Calculated properties

Q: What does PET-OMat-S (machine-learned potential) give for TlCdLaMoO6 (F-43m)?
A: The volume per atom is 14.4 Å3/atom.

Q: What does SevenNet-l3i5+D3(BJ) (machine-learned potential) give for In4Te2SeS (#156) (-3% biaxial strain in the (0001) plane)?
A: The volume per atom is 31.1 Å3/atom.